DFT (r2SCAN) gives HoTlIn [Cmmm] a ρ of 10.44 g cm⁻³, a formation energy with respect to competing phases of -2 meV atom⁻¹ and a total density of states (TDOS) at E_F of 0.44 per eV per atom.

DFT (r2SCAN) gives Sr5CaO6 [No. 12] a ρ of 4.79 g cm⁻³, a formation energy with respect to competing phases of 17 meV atom⁻¹ and a cohesion energy of 5.33 eV/atom.

DFT (r2SCAN) gives LiWO2(PO4) [No. 33] a ρ of 5.46 g cm⁻³, a formation energy with respect to competing phases of 55 meV atom⁻¹ and a cohesion energy of 5.67 eV/atom.

DFT (r2SCAN) predicts that GdPt2In [P63/mmc] has a ρ of 13.42 g cm⁻³, a formation energy with respect to competing phases of -26 meV atom⁻¹, a cohesion energy of 5.48 eV/atom and a total density of states (TDOS) at E_F of 0.48 per eV per atom.

DFT (r2SCAN) predicts that U3Co2Si7 [No. 65] has a ρ of 8.69 g cm⁻³, a formation energy with respect to competing phases of -2 meV atom⁻¹, a cohesion energy of 5.38 eV/atom and a total density of states (TDOS) at E_F of 0.52 per eV per atom.

DFT (r2SCAN) predicts that GdRuO4 [No. 15] has a ρ of 7.27 g cm⁻³, a formation energy with respect to competing phases of 52 meV atom⁻¹ and a cohesion energy of 5.81 eV/atom.

DFT (r2SCAN) gives Sc5In [No. 65] a ρ of 3.94 g cm⁻³, a formation energy with respect to competing phases of 43 meV atom⁻¹, a cohesion energy of 3.97 eV/atom and a total density of states (TDOS) at E_F of 0.56 per eV per atom.

DFT (r2SCAN) gives MnNi3Ga [C2/m] a ρ of 8.59 g cm⁻³, a formation energy with respect to competing phases of 24 meV atom⁻¹, a cohesion energy of 4.31 eV/atom and a total density of states (TDOS) at E_F of 0.54 per eV per atom.

DFT (r2SCAN) gives Ga3AlN4 [No. 31] a ρ of 5.45 g cm⁻³, a formation energy with respect to competing phases of 2 meV atom⁻¹ and a cohesion energy of 4.80 eV/atom.

DFT (r2SCAN) gives InMo3S3 [No. 176] a ρ of 5.69 g cm⁻³, a formation energy with respect to competing phases of 27 meV atom⁻¹ and a cohesion energy of 4.63 eV/atom.

DFT (r2SCAN) predicts that Hf4TiRhSb2 [No. 140] (treated as non-magnetic) has a ρ of 11.47 g cm⁻³, a cohesion energy of 5.75 eV/atom and a total density of states (TDOS) at E_F of 1.135 per eV per atom.

DFT (r2SCAN) predicts that AgZnInTe3 [No. 20] has a ρ of 5.78 g cm⁻³, a formation energy with respect to competing phases of 11 meV atom⁻¹ and a cohesion energy of 2.69 eV/atom.

DFT (r2SCAN) gives Sr2Al3Ge [No. 166] a ρ of 3.98 g cm⁻³, a cohesion energy of 3.39 eV/atom and a total density of states (TDOS) at E_F of 0.411 per eV per atom.

DFT (r2SCAN) predicts that La3CSb [No. 194] has a ρ of 6.63 g cm⁻³, a formation energy with respect to competing phases of -3 meV atom⁻¹, a cohesion energy of 5.16 eV/atom and a total density of states (TDOS) at E_F of 0.72 per eV per atom.

In experiments on Pb2MnTeO6 (Fm-3m), the density is 8.643 g/cm³ (cubic, single crystal, X-ray density). r²SCAN+U predicts that Pb2MnTeO6 [No. 225] has a ρ of 8.66 g cm⁻³.

DFT (r2SCAN) gives GdPdPb [No. 189] a ρ of 11.29 g cm⁻³, a formation energy with respect to competing phases of -64 meV atom⁻¹, a cohesion energy of 4.42 eV/atom and a total density of states (TDOS) at E_F of 0.43 per eV per atom.

DFT (r2SCAN) gives Pt2InSb [P-6m2] a ρ of 12.75 g cm⁻³, a formation energy with respect to competing phases of 0 meV atom⁻¹, a cohesion energy of 4.63 eV/atom and a total density of states (TDOS) at E_F of 0.37 per eV per atom.

DFT (r2SCAN) gives NaLuS2 [No. 166] a ρ of 5.04 g cm⁻³, a formation energy with respect to competing phases of -175 meV atom⁻¹ and a cohesion energy of 4.93 eV/atom.

DFT (r2SCAN) gives CaZr2Ir2 [I4/mmm] a ρ of 9.00 g cm⁻³, a formation energy with respect to competing phases of 1 meV atom⁻¹, a cohesion energy of 6.31 eV/atom and a total density of states (TDOS) at E_F of 0.70 per eV per atom.

r²SCAN+rVV10 predicts that Tl2HfTe3 [No. 11] has a ρ of 8.12 g cm⁻³, a formation energy with respect to competing phases of 0 meV atom⁻¹ and a cohesion energy of 3.81 eV/atom.

DFT (r2SCAN) gives NiVO4 [C2/m] a ρ of 4.39 g cm⁻³, a formation energy with respect to competing phases of 60 meV atom⁻¹ and a cohesion energy of 5.30 eV/atom.

DFT (r2SCAN) predicts that AgAl16Ti7O40 [Fmm2] has a ρ of 3.84 g cm⁻³, a formation energy with respect to competing phases of 58 meV atom⁻¹ and a cohesion energy of 6.34 eV/atom.

DFT (r2SCAN) predicts that Mg2HfTa3N6 [P63/mcm] has a ρ of 11.30 g cm⁻³, a formation energy with respect to competing phases of -19 meV atom⁻¹, a cohesion energy of 6.71 eV/atom and a total density of states (TDOS) at E_F of 0.19 per eV per atom.

r²SCAN+rVV10 predicts that Ti2Zn3Al3 [No. 47] has a ρ of 5.23 g cm⁻³, a formation energy with respect to competing phases of -6 meV atom⁻¹, a cohesion energy of 3.66 eV/atom and a total density of states (TDOS) at E_F of 0.35 per eV per atom.

DFT (r2SCAN) gives Cr2Rh3 [I4/mmm] a ρ of 10.13 g cm⁻³, a formation energy with respect to competing phases of 24 meV atom⁻¹, a cohesion energy of 4.79 eV/atom and a total density of states (TDOS) at E_F of 1.01 per eV per atom.

As measured, TeF4 (P212121) has a density of 4.21 g/cm³. r²SCAN+D4 predicts that TeF4 [No. 19] has a ρ of 4.59 g cm⁻³ and a formation energy with respect to competing phases of -193 meV atom⁻¹.

DFT-LDA gives Ti3SiN [No. 63] a ρ of 4.95 g cm⁻³, a formation energy with respect to competing phases of -45 meV atom⁻¹ and a total density of states (TDOS) at E_F of 0.45 per eV per atom.

DFT (r2SCAN) predicts that Rb3YV2O8 [No. 164] has a ρ of 3.90 g cm⁻³, a formation energy with respect to competing phases of -32 meV atom⁻¹ and a cohesion energy of 5.54 eV/atom.

DFT-LDA predicts that Hf5NiSn3 [P63/mcm] has a ρ of 12.52 g cm⁻³, a formation energy with respect to competing phases of 20 meV atom⁻¹ and a total density of states (TDOS) at E_F of 0.82 per eV per atom.

DFT (r2SCAN) gives Cu2CdSiSeS3 [Cm] a ρ of 4.63 g cm⁻³, a formation energy with respect to competing phases of 14 meV atom⁻¹ and a cohesion energy of 3.70 eV/atom.

In the lab, Rb (Im-3m) shows a density of 1.532 g/cm³ (at STP) and a cohesive energy of 81 kJ/mol (atomization enthalpy). r²SCAN+rVV10 predicts that Rb [Fm-3m] has a ρ of 1.54 g cm⁻³, a cohesion energy of 0.83 eV/atom and a total density of states (TDOS) at E_F of 0.832 per eV per atom.

r²SCAN+rVV10 gives GeAsTe3 [No. 11] a ρ of 6.13 g cm⁻³, a formation energy with respect to competing phases of 51 meV atom⁻¹, a cohesion energy of 2.89 eV/atom and a total density of states (TDOS) at E_F of 0.35 per eV per atom.